C on Si's site near the interface of nitrided SiO2 on the polar faces of 4H-SiC, 0.9 Å into the amorphous SiO2 from interface 2, the C face, (000-1), of 4H-SiC against nitrided SiO2, at a site bonded to 1 C + 3 O by HISS (remark: one site in one model; a metastable level in HSE06; includes a wider rearrangement of the stack; not converged with the cell's size; its depth differs with its charge; the same calculation in HSE06 missed its lab check) -> E(+2/+1) − EV in terms of the 4H-SiC valence band edge 0.26 eV